Simulation summary

LAK on r2SCAN geometries run on low-density non-crystalline InGaZnO₄ (mass density 4.75 g/cm³), H atom (of a hydroxyl; nearest O at 1.000 and 1.69 Å; its O has Ga at 1.93 Å (which has 4 O), In at 2.13 Å (5 O)) at interstitial H (charge -1; as a hydroxyl; nearest metals Ga at 2.4 Å, In at 2.5 Å, Zn at 2.7 Å, In at 2.9 Å and In at 3.0 Å) (remark: such values missed their lab check, which had only other elements; a learned potential made the glass; metals trap two of the electrons, and in HSE06 such forms are almost never as stable as charge +1) finished: quadrupole coupling C_Q of ²H = 0.193 MHz, field-gradient asymmetry η = 0.06